crystal & symmetry & case & functional & remark & result \\
\hline
URh2B2C & I4/mmm & - & DFT-r2SCAN & the magnetic order is undecided & largest atomic moment 1.99 μB; magnetisation 0.00 T; size of the spin polarisation at Fermi level 0.0 %; lead of parallel spins over the best other order 0.0 meV per magnetic atom \\
K₂AgSbI₆ & P-3 & - & r²SCAN+rVV10 & - & density 4.35 g/cm³; energy above competing phases 37 meV/atom; cohesive energy 2.50 eV/atom \\
CaCu₃Mn₃RuO₁₂ & R-3 & - & DFT-r2SCAN & - & formation energy -1.67 eV per atom \\
Ti₂Mo₂AlC₃ MAX phase & - & - & DFT-r2SCAN & - & volume 11.6 Å³ per atom \\
LiSrCrF6 & P-31c & - & r²SCAN+U & the magnetic order is undecided & largest atomic moment 2.41 μB; magnetisation 0.29 T; lead of parallel spins over the best other order 0.0 meV per magnetic atom \\
Mg₂Rh₂Zn₃Pb & P6₃/mmc & ISPIN = 1 & DFT-r2SCAN & - & density 7.60 g/cm³; cohesive energy 2.91 eV/atom; states at Fermi level 0.431 per eV per atom \\
Tc₂N & P6₃/mmc & - & DFT-r2SCAN & - & bulk modulus 366 GPa \\
CrHS₂ & R3m & - & DFT-PBE & - & formation energy -0.48 eV per atom \\
CaIr₃B₂ & P6/mmm & - & DFT-r2SCAN & - & volume 13.3 Å³ per atom \\
Mn₆ZnGaC₂ & Fm-3m & - & DFT-r2SCAN & - & density 6.46 g/cm³; energy above competing phases -25 meV/atom; cohesive energy 4.05 eV/atom; states at Fermi level 0.26 per eV per atom \\
Mn₂NbO₃F₃ & P2₁ & - & r²SCAN+U & - & largest atomic moment 4.17 μB; magnetisation 0.00 T; lead of parallel spins over the best other order -17 meV per magnetic atom \\
LiClO3 & P1 & - & DFT-HSE06 & - & theoretical band gap 5.03 eV \\